Computed values

Pd$_2$Au$_3$AgIn$_3$ (P$\bar{6}$2m, #189) | GGA-PBEsol | average volume per atom: 17.7 Å^3/atom
Ba2CoAu (R3m) | GGA-PBEsol | average volume per atom: 34.6 Å^3/atom